{"formula": "amorphous InGaZnO4", "case": "In atom (bonded to 5 O; 2.99 Å from the defect) at an O vacancy (charge +2; the missing O was bonded to 1 In, 1 Ga and 2 Zn; nearest metals Zn at 1.9 Å, Ga at 2.1 Å, Zn at 2.5 Å, In at 3.0 Å and Ga at 3.1 Å)", "xc": "r²SCAN", "remark": "not checked against measurements; a learned potential made the glass; without the cell's charged background, about 0.2 eV higher per unit of positive charge; with the core hole its sign may differ", "initial-state chemical shift of the In 1s binding energy from its mean in the defect-free film [eV]": 0.10, "In 1s binding energy shift without final-state effects, relative to the same atom in the absence of the defect [eV]": 0.43}
{"formula": "amorphous InGaZnO_x (In/Ga/Zn molar ratio 10/1/1)", "case": "In atom (bonded to 4 O; to 5 O without the defect; 2.33 Å from the defect) at an O vacancy holding two H (charge +2; as one H on metal and a hydroxyl; the missing O was bonded to 3 In; nearest metals In at 1.8 Å, In at 2.3 Å, In at 2.3 Å, In at 3.2 Å and In at 3.6 Å)", "xc": "r²SCAN", "remark": "not checked against measurements; a learned potential made the glass; without the cell's charged background, about 0.2 eV higher per unit of positive charge; with the core hole its sign may differ", "initial-state chemical shift of the In 1s binding energy from its mean in the defect-free film [eV]": 0.52, "In 1s binding energy shift without final-state effects, relative to the same atom in the absence of the defect [eV]": 0.70}
{"formula": "amorphous indium-zinc oxide (1:1 In:Zn)", "case": "In atom (bonded to 5 O; 2.60 Å from the defect) at an O vacancy holding two H (charge +2; as one H on metal and a hydroxyl; the missing O was bonded to 3 In and 1 Zn; nearest metals Zn at 1.9 Å, In at 2.2 Å, In at 2.2 Å, In at 2.7 Å and Zn at 3.3 Å)", "xc": "r²SCAN", "remark": "not checked against measurements; a learned potential made the glass; the structure isn't a minimum in HSE06; without the cell's charged background, about 0.2 eV higher per unit of positive charge; with the core hole its sign may differ", "initial-state chemical shift of the In 1s binding energy from its mean in the defect-free film [eV]": 0.45, "In 1s binding energy shift without final-state effects, relative to the same atom in the absence of the defect [eV]": 0.13}
{"formula": "amorphous InGaZnO_x (In/Ga/Zn molar ratio 2/1/1)", "case": "In atom (bonded to 5 O; 3.18 Å from the defect) at interstitial H (charge -1; as a hydroxyl; nearest metals Zn at 2.3 Å, In at 2.6 Å, In at 2.7 Å, In at 3.0 Å and In at 3.0 Å)", "xc": "r²SCAN", "remark": "not checked against measurements; a learned potential made the glass; it may ionize in a larger cell; metals trap two of the electrons, and in HSE06 such forms are almost never as stable as charge +1; without the cell's charged background, about 0.2 eV higher per unit of positive charge; with the core hole its sign may differ", "initial-state chemical shift of the In 1s binding energy from its mean in the defect-free film [eV]": 0.21, "In 1s binding energy shift without final-state effects, relative to the same atom in the absence of the defect [eV]": 0.05}